Calculated properties

We ran harmonic transition-state theory on optB88-vdW//rev-vdW-DF2 on the reaction NHNH* → NHN* + H* on Ru(10-15) (remark: the same calculation in rev-vdW-DF2 missed its lab check on barriers) and found that its log10(k$_1$/s⁻¹), forward step, T = 200 °C is 4.3, its log10(k$_1$/s⁻¹), forward step, T = 300 °C is 5.9, its log10(k$_1$/s⁻¹), forward step, T = 400 °C is 7.1, its log₁₀(k_−1/s⁻¹), reverse step, per site with θ = 1 for each reacting adsorbate, T = 300 °C is 0.3 and its log10 γ at 300 °C, γ = reaction probability per gas-surface collision is 0.0.

We ran harmonic transition-state theory on r2SCAN+rVV10//rev-vdW-DF2 on the reaction Mo((CH3)3CN)2(N(CH3)2)2* → Mo((CH3)3CN)2(CH3NCH2)(N(CH3)2)* + H* on Mo(111) (remark: the same calculation in rev-vdW-DF2 missed its lab check on barriers) and found that its log10(k$_1$/s⁻¹), forward step, T = 200 °C is 12.3, its log10(k$_1$/s⁻¹), forward step, T = 300 °C is 12.4, its log10(k$_1$/s⁻¹), forward step, T = 400 °C is 12.5, its log₁₀(k_−1/s⁻¹), reverse step, per site with θ = 1 for each reacting adsorbate, T = 300 °C is 3.0 and its log10 γ at 300 °C, γ = reaction probability per gas-surface collision is 0.0.

When the conversion of Ta(CH$_3$O)$_3$(NH$_3$)* to Ta(CH$_3$OH)(CH$_3$O)$_2$(NH$_2$)* on N-terminated ε-TaN(10$\bar{1}$1) is calculated with harmonic transition-state theory on RPBE//rev-vdW-DF2 (remark: the barrier may be too low, as DFT didn't follow the whole path), the log10(k$_1$/s⁻¹), forward step, T = 200 °C is 4.7, the log10(k$_1$/s⁻¹), forward step, T = 300 °C is 6.3, the log10(k$_1$/s⁻¹), forward step, T = 400 °C is 7.4 and the log10 of the reverse rate constant in s⁻¹ at 300 °C is 10.5.

We ran harmonic transition-state theory on r2SCAN+rVV10//rev-vdW-DF2 on decomposition of adsorbed WO(C$_2$H$_4$)Cl$_3$ to adsorbed WOCl$_3$ and adsorbed C$_2$H$_4$ on the W(110) surface (remark: the same calculation in rev-vdW-DF2 missed its lab check on barriers; a bond is so stretched that an adsorbate may be little more than its pieces; the barrier may be far too high, as the path may not begin at the reactant's lowest pose; only an estimate, as no saddle converged) and found that its log10(k$_1$/s⁻¹), forward step, T = 200 °C is -1.8, its log10(k$_1$/s⁻¹), forward step, T = 300 °C is 1.2 and its log10(k$_1$/s⁻¹), forward step, T = 400 °C is 3.4.

When SiHF$_2$_ads → SiF$_2$_ads + H_ads on silicon-terminated TiSi$_2$(111) with the C54 structure is calculated with harmonic transition-state theory on r2SCAN+rVV10//rev-vdW-DF2 (remark: the same calculation in rev-vdW-DF2 missed its lab check on barriers), the log10(k$_1$/s⁻¹), forward step, T = 200 °C is 10.1, the log10(k$_1$/s⁻¹), forward step, T = 300 °C is 10.4, the log10(k$_1$/s⁻¹), forward step, T = 400 °C is 10.7 and the log₁₀(k_−1/s⁻¹), reverse step, per site with θ = 1 for each reacting adsorbate, T = 300 °C is 9.2.

When the formation of Al(CH$_3$CH(CH$_2$)CH$_3$)Br* and Br* from Al(CH$_3$CH(CH$_2$)CH$_3$)Br$_2$* on the Al$_3$Ti(110) surface terminated by aluminum is calculated with harmonic transition-state theory on optB88-vdW//rev-vdW-DF2 (remark: the same calculation in rev-vdW-DF2 missed its lab check on barriers), the log10(k$_1$/s⁻¹), forward step, T = 200 °C is 11.5, the log10(k$_1$/s⁻¹), forward step, T = 300 °C is 11.7, the log10(k$_1$/s⁻¹), forward step, T = 400 °C is 11.8, the log₁₀(k_−1/s⁻¹), reverse step, per site with θ = 1 for each reacting adsorbate, T = 300 °C is 12.3 and the log10 γ at 300 °C, γ = reaction probability per gas-surface collision is 0.0.

We ran harmonic transition-state theory on optB88-vdW//rev-vdW-DF2 on the surface reaction SiHCl_ads → SiH_ads + Cl_ads on single-crystal Rh(111) (remark: the same calculation in rev-vdW-DF2 missed its lab check on barriers) and found that its log10(k$_1$/s⁻¹), forward step, T = 200 °C is 11.7, its log10(k$_1$/s⁻¹), forward step, T = 300 °C is 11.9, its log10(k$_1$/s⁻¹), forward step, T = 400 °C is 12.0 and its log₁₀(k_−1/s⁻¹), reverse step, per site with θ = 1 for each reacting adsorbate, T = 300 °C is 8.5.

When the reaction Si2* → 2 Si* on Al-terminated Al3Ta(110) is calculated with harmonic transition-state theory on optB88-vdW//rev-vdW-DF2 (remark: the same calculation in rev-vdW-DF2 missed its lab check on barriers), the log10(k$_1$/s⁻¹), forward step, T = 200 °C is 5.3, the log10(k$_1$/s⁻¹), forward step, T = 300 °C is 6.6, the log10(k$_1$/s⁻¹), forward step, T = 400 °C is 7.6 and the log₁₀(k_−1/s⁻¹), reverse step, per site with θ = 1 for each reacting adsorbate, T = 300 °C is 12.1.

We ran harmonic transition-state theory on RPBE//rev-vdW-DF2 on the reaction AlH2(Me-amd)* → AlH(Me-amd)* + H* on Al/Ir-terminated IrAl(110) (Me-amd: N,N'-dimethylacetamidinate) (remark: a bond is so stretched that an adsorbate may be little more than its pieces) and found that its log10(k$_1$/s⁻¹), forward step, T = 200 °C is 12.1, its log10(k$_1$/s⁻¹), forward step, T = 300 °C is 12.3, its log10(k$_1$/s⁻¹), forward step, T = 400 °C is 12.5 and its log₁₀(k_−1/s⁻¹), reverse step, per site with θ = 1 for each reacting adsorbate, T = 300 °C is 10.3.

When the reaction BBB* → B2* + B* on Al-terminated θ-CuAl2(001) is calculated with harmonic transition-state theory on rev-vdW-DF2 (remark: this method missed its lab check on barriers; the saddle has no imaginary mode on a rigid slab), the log10(k$_1$/s⁻¹), forward step, T = 200 °C is 5.2, the log10(k$_1$/s⁻¹), forward step, T = 300 °C is 6.6, the log10(k$_1$/s⁻¹), forward step, T = 400 °C is 7.5 and the log₁₀(k_−1/s⁻¹), reverse step, per site with θ = 1 for each reacting adsorbate, T = 300 °C is 8.5.

We ran harmonic transition-state theory on RPBE//rev-vdW-DF2 on the reaction Ni(iPr-dad)* → Ni(CH3CH(CH3)NCHCHNC(CH3)CH3)* + H* on Ni/Si-terminated NiSi(111) (iPr-dad: 1,4-diisopropyl-1,4-diazabutadiene) (remark: the barrier may be far too high, as the path may not begin at the reactant's lowest pose) and found that its log10(k$_1$/s⁻¹), forward step, T = 200 °C is 4.1, its log10(k$_1$/s⁻¹), forward step, T = 300 °C is 5.7, its log10(k$_1$/s⁻¹), forward step, T = 400 °C is 6.7 and its log₁₀(k_−1/s⁻¹), reverse step, per site with θ = 1 for each reacting adsorbate, T = 300 °C is 7.0.

When the surface reaction Rh(cyclo[CCHCHCHCH])(CO)$_2$(ads) → Rh(CO)$_2$(ads) + cyclo[CCHCHCHCH](ads) on RhAl(110) with Al/Rh termination is calculated with harmonic transition-state theory on optB88-vdW//rev-vdW-DF2 (remark: the same calculation in rev-vdW-DF2 missed its lab check on barriers; the barrier may be too low, as DFT didn't follow the whole path), the log10(k$_1$/s⁻¹), forward step, T = 200 °C is 2.3, the log10(k$_1$/s⁻¹), forward step, T = 300 °C is 4.4, the log10(k$_1$/s⁻¹), forward step, T = 400 °C is 5.8 and the log₁₀(k_−1/s⁻¹), reverse step, per site with θ = 1 for each reacting adsorbate, T = 300 °C is 4.5.

We ran harmonic transition-state theory on r2SCAN+rVV10//rev-vdW-DF2 on the reaction Ti(N(CH3)2)2(CH3)Cl* → Ti(N(CH3)2)2Cl* + CH3* on Al-terminated γ-TiAl(110) (remark: the same calculation in rev-vdW-DF2 missed its lab check on barriers; the slab's lower magnetic state isn't used) and found that its log10(k$_1$/s⁻¹), forward step, T = 200 °C is 6.8, its log10(k$_1$/s⁻¹), forward step, T = 300 °C is 8.0, its log10(k$_1$/s⁻¹), forward step, T = 400 °C is 8.8 and its log₁₀(k_−1/s⁻¹), reverse step, per site with θ = 1 for each reacting adsorbate, T = 300 °C is 5.5.

We ran harmonic transition-state theory on r2SCAN+rVV10//rev-vdW-DF2 on the reaction IrH* → Ir* + H* on Ir(111) (remark: the same calculation in rev-vdW-DF2 missed its lab check on barriers) and found that its log10(k$_1$/s⁻¹), forward step, T = 200 °C is 8.8, its log10(k$_1$/s⁻¹), forward step, T = 300 °C is 9.6, its log10(k$_1$/s⁻¹), forward step, T = 400 °C is 10.1 and its log₁₀(k_−1/s⁻¹), reverse step, per site with θ = 1 for each reacting adsorbate, T = 300 °C is 10.5.

When the reaction Al(N(CH3)2)(EtCp)* → Al(N(CH3)2)* + (EtCp)* on Al-terminated RuAl(100) is calculated with harmonic transition-state theory on r2SCAN+rVV10//rev-vdW-DF2 (remark: the same calculation in rev-vdW-DF2 missed its lab check on barriers), the log10(k$_1$/s⁻¹), forward step, T = 200 °C is 5.1, the log10(k$_1$/s⁻¹), forward step, T = 300 °C is 6.4, the log10(k$_1$/s⁻¹), forward step, T = 400 °C is 7.3 and the log₁₀(k_−1/s⁻¹), reverse step, per site with θ = 1 for each reacting adsorbate, T = 300 °C is 9.4.

We ran harmonic transition-state theory on r2SCAN+rVV10//rev-vdW-DF2 on the formation of TiBr$_3$* and HBr* from TiBr$_4$* and H* on the silicon-terminated TiSi(210) surface (indexed with b < c < a) (remark: the same calculation in rev-vdW-DF2 missed its lab check on barriers; the barrier may be too low, as DFT didn't follow the whole path) and found that its common logarithm of the rate constant of the forward reaction in s⁻¹ per site, at 200 °C and unit coverages is -5.7, its common logarithm of the rate constant of the forward reaction in s⁻¹ per site, at 300 °C and unit coverages is -2.4, its common logarithm of the rate constant of the forward reaction in s⁻¹ per site, at 400 °C and unit coverages is -0.1 and its log₁₀(k_−1/s⁻¹), reverse step, per site with θ = 1 for each reacting adsorbate, T = 300 °C is 5.0.

When Si$_3$H$_8$ dissociation into SiH$_3$SiH$_2$ and SiH$_3$ on the Si-terminated (011) surface of MnP-type RhSi (lattice axes b < a < c) is calculated with harmonic transition-state theory on r2SCAN+rVV10//rev-vdW-DF2 (remark: the same calculation in rev-vdW-DF2 missed its lab check on barriers; it probably has a faster way to split; only an estimate, as no saddle converged), the log10(k$_1$/s⁻¹), forward step, T = 200 °C is 4.1, the log10(k$_1$/s⁻¹), forward step, T = 300 °C is 5.9, the log10(k$_1$/s⁻¹), forward step, T = 400 °C is 7.1 and the log10 γ at 300 °C, γ = reaction probability per gas-surface collision is -1.4.

When Ti(HCl)(NH$_2$)Cl* → Ti(NH$_2$)Cl* + HCl* on N/Ti-terminated TiN(100) is calculated with harmonic transition-state theory on RPBE//rev-vdW-DF2 (remark: freeing the products takes more than this barrier; a reactant or product has no intact minimum; further bonds break past the saddle), the log10(k$_1$/s⁻¹), forward step, T = 200 °C is 12.9, the log10(k$_1$/s⁻¹), forward step, T = 300 °C is 12.8 and the log10(k$_1$/s⁻¹), forward step, T = 400 °C is 12.8.

We ran harmonic transition-state theory on RPBE//rev-vdW-DF2 on scission of chemisorbed RuCl(CO) into adsorbed RuCl and adsorbed CO on CsCl-type RuSi(110) with Ru/Si termination and found that its log10(k$_1$/s⁻¹), forward step, T = 200 °C is 2.0, its log10(k$_1$/s⁻¹), forward step, T = 300 °C is 3.8, its log10(k$_1$/s⁻¹), forward step, T = 400 °C is 5.1 and its log₁₀(k_−1/s⁻¹), reverse step, per site with θ = 1 for each reacting adsorbate, T = 300 °C is 4.3.

When CCCCC* → CCC* + C2* on Al/Ni-terminated NiAl(110) is calculated with harmonic transition-state theory on optB88-vdW//rev-vdW-DF2 (remark: the same calculation in rev-vdW-DF2 missed its lab check on barriers), the log10(k$_1$/s⁻¹), forward step, T = 200 °C is -0.2, the log10(k$_1$/s⁻¹), forward step, T = 300 °C is 2.0, the log10(k$_1$/s⁻¹), forward step, T = 400 °C is 3.5 and the log₁₀(k_−1/s⁻¹), reverse step, per site with θ = 1 for each reacting adsorbate, T = 300 °C is 3.2.

We ran harmonic transition-state theory on rev-vdW-DF2 on the reaction Mo((CH3)3CNH)((CH3)3CN)(NH2)* → Mo((CH3)3CNH2)((CH3)3CN)(NH)* on Mo/N-terminated β-Mo2N(001) (remark: this method missed its lab check on barriers; the program warned about an electronic state) and found that its log10(k$_1$/s⁻¹), forward step, T = 200 °C is -0.3, its log10(k$_1$/s⁻¹), forward step, T = 300 °C is 2.2 and its log10(k$_1$/s⁻¹), forward step, T = 400 °C is 4.0.

We ran harmonic transition-state theory on RPBE//rev-vdW-DF2 on the reaction AlH3(N(CH3)3)* → AlH2(N(CH3)3)* + H* on Al/Co-terminated CoAl(110) (remark: it probably has a faster way to split) and found that its log10(k$_1$/s⁻¹), forward step, T = 200 °C is 13.0, its log10(k$_1$/s⁻¹), forward step, T = 300 °C is 13.1, its log10(k$_1$/s⁻¹), forward step, T = 400 °C is 13.1, its log₁₀(k_−1/s⁻¹), reverse step, per site with θ = 1 for each reacting adsorbate, T = 300 °C is 11.5 and its log10 γ at 300 °C, γ = reaction probability per gas-surface collision is 0.0.